Calculated properties

chlorinated (-111) surface of monoclinic HfO2 carrying 2.3 terminal (singly bonded) and 6.9 bridging Cl per nm², surface Hf atom (bonded to 5 O and Cl, and to F of the adsorbate; 2.8 Å below the adsorbate-free surface's top heavy atom) beside reacted HF (split into F (on Hf) and H (on Cl)), θ = 0.76 nm⁻²
functional: PBEsol ΔSCF on r²SCAN+rVV10 geometries
remark: its lab check passed, but had no case like this; its calibration, in a metal, may not carry over; other products may be lower; less sure for a transition metal in a compound
Hf 4f7/2 binding energy (referenced to the vacuum level of the adsorbate-free surface, calibrated to one measured line): 22.75 eV